{"compound": "initially adsorbate-free p(2×2) asymmetric-dimer Si(100) slab with F added at an areal density of 13.5 nm⁻²", "system": "one impact of a neutral 15 eV Ar atom, perpendicular impact on a slab at 0 K, lateral offsets of 0.72 Å from F lying 1.0 Å above the uppermost host atom and 1.81 Å from Si lying 0.2 Å below it, depth positive below that atom", "method": "r²SCAN molecular dynamics", "remark": "one trajectory, not a mean", "kinetic energy of the slab (at 1.3 fs) [eV]": 0.00, "kinetic energy of the slab (at 8.9 fs) [eV]": 0.00, "kinetic energy of the slab (at 16.7 fs) [eV]": 0.06, "kinetic energy of the slab (at 25.5 fs) [eV]": 2.24, "kinetic energy of the slab (at 39.7 fs) [eV]": 7.57, "kinetic energy of the slab (at 55.8 fs) [eV]": 5.93}
{"compound": "adsorbate-free amorphous Al2O3", "system": "one impact of a neutral 35 eV Ar atom, θ = 0° from the surface normal, impact parameter b = 0.79 Å (O, depth 0.6 Å) and 0.88 Å (Al, depth 1.2 Å), T_slab = 0 K, depth = 0 at the topmost host atom, negative above", "method": "r²SCAN molecular dynamics", "remark": "one trajectory, not a mean; a learned potential made the glass", "kinetic energy of the slab (at 1 fs) [eV]": 0.00, "kinetic energy of the slab (at 6 fs) [eV]": 0.00, "kinetic energy of the slab (at 11 fs) [eV]": 0.04, "kinetic energy of the slab (at 16.1 fs) [eV]": 1.42, "kinetic energy of the slab (at 23 fs) [eV]": 9.85, "kinetic energy of the slab (at 24.3 fs) [eV]": 11.08}
{"compound": "hydroxylated m-HfO2(-111) (terminal OH 2.3 nm⁻², bridging OH 2.3 nm⁻²) with 3.1 nm⁻² of OH then replaced by Cl", "system": "one impact of a neutral 25 eV Ar atom, θ = 0° from the surface normal, impact parameter b = 0.33 Å (Hf, depth 1.4 Å) and 1.66 Å (O, depth 0.9 Å), T_slab = 0 K, depth = 0 at the topmost host atom, negative above", "method": "r²SCAN molecular dynamics", "remark": "one trajectory, not a mean", "kinetic energy of the slab (at 132.5 fs) [eV]": 5.87, "kinetic energy of the slab (at 254 fs) [eV]": 5.81}
{"compound": "rearranged form of amorphous Si3N4 with F and NH", "system": "one impact of a neutral 5 eV O atom, incident along the normal, aimed at a point 0.1 Å from the highest Si atom, on a line that passes 0.69 Å from F 0.6 Å above the top and 0.10 Å from Si 0.8 Å below the top, slab at 0 K, depths below the host's highest atom, negative above it", "method": "r²SCAN molecular dynamics", "remark": "the total energy wasn't well conserved; one trajectory, not a mean; a learned potential made the glass", "kinetic energy of the slab (at 1.2 fs) [eV]": 0.00, "kinetic energy of the slab (at 9.3 fs) [eV]": 0.00, "kinetic energy of the slab (at 17.4 fs) [eV]": 0.07, "kinetic energy of the slab (at 29.9 fs) [eV]": 1.10, "kinetic energy of the slab (at 44.9 fs) [eV]": 1.62, "kinetic energy of the slab (at 56.9 fs) [eV]": 2.19}